DFT results

r²SCAN+rVV10 run on PtKRbP2 (No. 63), element: Rb finished: lowest frequency by r2SCAN with dispersion forces among the optical phonons at the zone's centre and the waves that double the cell = 32 cm⁻¹